Computed values

crystal, space group, system, method, remark, 50th-percentile optical transition energy [eV]
alpha-sodium aluminate, -, -, LAK, -, 13.59
Rb2NaScCl6, Fm-3m, on the lattice of Rb2NaAlCl6, HSE06, doubtful: two programs disagree under PBEsol, 11.38
potassium fluorotitanate (K2TiF6), Fm-3m, -, PBEsol, -, 10.21
Na2CdOTe, P4/mmm, -, r2SCAN, -, 4.090
KInF2Cl2, P4/mmm, -, HSE06+BSE, -, 8.502
Ge6SiO8, F-43m, -, MS1, -, 6.688
α-silver gallium oxide, -, -, r2SCAN, -, 5.461
Sn6SiO8, F-43m, -, MS1, -, 5.010
cesium rubidium magnesium selenide (CsRbMgSe2), I-4m2, -, r2SCAN, -, 5.167
sodium gallate (NaGaO2), R-3m, -, HSE06+BSE, -, 6.630
MgSn2S2Se, I4/mmm, in the MgPb2S2Se lattice, PBEsol, -, 2.559
bismuth niobate (BiNbO4), C2, -, r2SCAN, -, 6.465
scandium rubidium oxide (ScRbO2), R-3m, -, HSE06, -, 10.43
beryllium telluride (BeTe), P42/mnm, -, SOGGA11-X, -, 7.688
CsInF2Cl2, P4/mmm, -, PBEsol+D3(BJ), -, 9.915
Rb2NaAsCl6, Fm-3m, -, G0W0+BSE, -, 8.717